{"formula": "WMo3S8", "sg": "Pmm2", "case": "Sb substituting for S (site 4 of 4), 1 in 16", "xc": "rev-vdW-DF2", "remark": "doubtful: the moment doesn't fit the electron count, so bands are partly filled on this k-mesh", "total magnetization of the cell [μB]": 0.864, "maximum site-projected spin moment [μB]": 0.106}
{"formula": "monoclinic LaYNb2O8", "sg": "C2, no. 5", "case": "Ti at the Nb position (site 2 of 2), 1 in every 4 substituted", "xc": "PBEsol+U", "remark": "doubtful", "total magnetization of the cell [μB]": 0.001, "maximum site-projected spin moment [μB]": 0.000}
{"formula": "W3MoS8", "sg": "P-6m2", "case": "Ta substituting for W (site 1 of 2), 16.7% Ta", "xc": "PBE+D3(BJ)", "remark": "doubtful", "total magnetization of the cell [μB]": 0.160, "maximum site-projected spin moment [μB]": 0.088}
{"formula": "GeSb2Te4 (GST124)", "case": "Pb at the Sb position (site 2 of 2) in a sheet, 12.5% Pb substitution", "xc": "r²SCAN", "remark": "doubtful", "total magnetization of the cell [μB]": 0.332, "maximum site-projected spin moment [μB]": 0.032}
{"formula": "tetragonal K2MnV2O7", "sg": "P-421m, no. 113", "case": "neutral K vacancy, supercell size: 24 atoms", "xc": "PBE", "total magnetization of the cell [μB]": 9, "maximum site-projected spin moment [μB]": 4.551}
{"formula": "cubic CaF2 (calcium fluoride)", "sg": "Fm-3m, no. 225", "case": "S at the F position, 1 in every 16 substituted", "xc": "LDA", "total magnetization of the cell [μB]": 1, "maximum site-projected spin moment [μB]": 0.462}
{"formula": "calcite-type gallium borate", "case": "Zn at the B position, 1 in every 8 substituted", "xc": "PBE", "total magnetization of the cell [μB]": 1, "maximum site-projected spin moment [μB]": 0.177}
{"formula": "monoclinic GeSi2N4", "sg": "P21/m, no. 11", "case": "C at the N position (site 1 of 4), 12.5% C substitution", "xc": "HSE06", "remark": "doubtful", "total magnetization of the cell [μB]": 0.200, "maximum site-projected spin moment [μB]": 0.095}
{"formula": "monoclinic In3Al5N8", "sg": "Pm, no. 6", "case": "neutral N vacancy (site 6 of 8), supercell size: 32 atoms", "xc": "r²SCAN", "remark": "doubtful: the moment doesn't fit the electron count, so bands are partly filled on this k-mesh", "total magnetization of the cell [μB]": 0.501, "maximum site-projected spin moment [μB]": 0.018}
{"formula": "phenacite-type germanium(IV) nitride", "case": "Bi at the Ge position, 1 in every 12 substituted", "xc": "PBE+D3(BJ)", "remark": "doubtful", "total magnetization of the cell [μB]": 0.500, "maximum site-projected spin moment [μB]": 0.121}
{"formula": "LiNbO3-type zinc metatitanate", "case": "Al at the Zn position, 12.5% Al substitution", "xc": "mBJ", "total magnetization of the cell [μB]": 1, "maximum site-projected spin moment [μB]": 0.496}
{"formula": "trigonal Sn3SSe5", "sg": "P3m1, no. 156", "case": "Sb at the Sn position (site 3 of 3), 1 in every 12 substituted", "xc": "PBE+D3(BJ)", "remark": "doubtful: the moment doesn't fit the electron count, so bands are partly filled on this k-mesh", "total magnetization of the cell [μB]": 0.555, "maximum site-projected spin moment [μB]": 0.054}
{"formula": "InGa2N3", "sg": "Cm", "case": "Cd substituting for In (site 1 of 2), 1 in 4", "xc": "r²SCAN", "remark": "doubtful", "total magnetization of the cell [μB]": 0.134, "maximum site-projected spin moment [μB]": 0.063}
{"formula": "MgZnHf2O6", "sg": "R3", "case": "neutral Hf vacancy (site 1 of 2), 40-atom cell", "xc": "MS2", "total magnetization of the cell [μB]": 4, "maximum site-projected spin moment [μB]": 0.604}
{"formula": "1:2 ordered perovskite barium magnesium niobate", "case": "Ti at the Nb position, 16.7% Ti substitution", "xc": "r²SCAN", "total magnetization of the cell [μB]": 0.999, "maximum site-projected spin moment [μB]": 0.086}
{"formula": "monoclinic Ga5PAs4", "sg": "Cm, no. 8", "case": "neutral As vacancy (site 1 of 4), supercell size: 30 atoms", "xc": "PBEsol", "remark": "doubtful", "total magnetization of the cell [μB]": 0.500, "maximum site-projected spin moment [μB]": 0.058}
{"formula": "SrCaSi", "sg": "Pnma", "case": "neutral Sr vacancy, 24-atom cell", "xc": "r²SCAN", "total magnetization of the cell [μB]": 1.92, "maximum site-projected spin moment [μB]": 0.168}
{"formula": "4H-ZnS", "sg": "P63mc", "case": "As substituting for S (site 2 of 2), 1 in 16", "xc": "PBE", "remark": "doubtful: the moment doesn't fit the electron count, so bands are partly filled on this k-mesh", "total magnetization of the cell [μB]": 0.556, "maximum site-projected spin moment [μB]": 0.274}
{"formula": "monoclinic SnGe2Si3N8", "sg": "C2, no. 5", "case": "neutral Si vacancy (site 2 of 2), supercell size: 28 atoms", "xc": "PBE", "total magnetization of the cell [μB]": 4.001, "maximum site-projected spin moment [μB]": 0.527}
{"formula": "tetragonal GeSi5N8", "sg": "I-4, no. 82", "case": "O at the N position (next to 1 Ge and 2 Si), 1 in every 16 substituted", "xc": "PBEsol", "total magnetization of the cell [μB]": 0.999, "maximum site-projected spin moment [μB]": 0.331}
{"formula": "rhombohedral RbBe2BO3F2", "sg": "R32, no. 155", "case": "neutral F vacancy, supercell size: 36 atoms", "xc": "AM05", "total magnetization of the cell [μB]": 1, "maximum site-projected spin moment [μB]": 0.156}
{"formula": "monoclinic Sn3Si3N8", "sg": "Pm, no. 6", "case": "Bi at the Si position (site 2 of 3), 1 in every 6 substituted", "xc": "PBEsol", "remark": "doubtful", "total magnetization of the cell [μB]": 0.500, "maximum site-projected spin moment [μB]": 0.079}
{"formula": "monoclinic Co2GeSi", "sg": "P21, no. 4", "case": "neutral antisite Co on the Si sublattice (next to 7 Co, 5 Ge and 1 Si), supercell size: 32 atoms", "xc": "PBEsol", "remark": "doubtful: the moment doesn't fit the electron count, so bands are partly filled on this k-mesh", "total magnetization of the cell [μB]": 4.524, "maximum site-projected spin moment [μB]": 1.741}
{"formula": "monoclinic GaAlO3", "sg": "C2/m", "case": "Zn substituting for Ga, 1 in 6", "xc": "PBEsol", "remark": "doubtful", "total magnetization of the cell [μB]": 1}
{"formula": "rhombohedral HgZnC2O6", "sg": "R-3, no. 148", "case": "Li at the Hg position, 1 in every 4 substituted", "xc": "PBE", "remark": "doubtful: the moment doesn't fit the electron count, so bands are partly filled on this k-mesh", "total magnetization of the cell [μB]": 0.590, "maximum site-projected spin moment [μB]": 0.026}
{"formula": "cubic Co2FeSi", "sg": "Fm-3m, no. 225", "case": "neutral Co vacancy, supercell size: 32 atoms", "xc": "PBEsol", "total magnetization of the cell [μB]": 39.84, "maximum site-projected spin moment [μB]": 2.697}
{"formula": "orthorhombic Ga2OSTe", "sg": "Imm2, no. 44", "case": "As at the Te position (site 2 of 2), 1 in every 6 substituted", "xc": "PBEsol", "total magnetization of the cell [μB]": 1, "maximum site-projected spin moment [μB]": 0.343}
{"formula": "Rb2PtCl4", "sg": "P4/mmm", "case": "Bi substituting for Pt, 1 in 4", "xc": "r²SCAN", "total magnetization of the cell [μB]": 0.999, "maximum site-projected spin moment [μB]": 0.404}
{"formula": "monoclinic Ga2AlAsSb2", "sg": "Cm, no. 8", "case": "neutral Ga vacancy (site 3 of 4), supercell size: 36 atoms", "xc": "r²SCAN", "remark": "doubtful", "total magnetization of the cell [μB]": 0.250, "maximum site-projected spin moment [μB]": 0.042}
{"formula": "monoclinic TaNbO5", "sg": "P2/m, no. 10", "case": "As at the O position (site 5 of 6), 10% As substitution", "xc": "PBE", "remark": "doubtful", "total magnetization of the cell [μB]": 0.140, "maximum site-projected spin moment [μB]": 0.042}
{"formula": "tetragonal Bi2O2Se (bismuth oxyselenide)", "sg": "I4/mmm, no. 139", "case": "neutral antisite Se on the Bi sublattice, supercell size: 25 atoms", "xc": "PBEsol", "remark": "doubtful: the moment doesn't fit the electron count, so bands are partly filled on this k-mesh", "total magnetization of the cell [μB]": 0.501, "maximum site-projected spin moment [μB]": 0.148}
{"formula": "half-Heusler YNiBi", "sg": "F-43m", "case": "neutral Y interstitial, 24-atom cell", "xc": "PBE", "remark": "doubtful: the moment doesn't fit the electron count, so bands are partly filled on this k-mesh", "total magnetization of the cell [μB]": 0.610, "maximum site-projected spin moment [μB]": 0.051}